First-principles data

With PBE, we obtain for SrGeCO in P3m1, No. 156 an energy of formation of 0.11 eV/atom.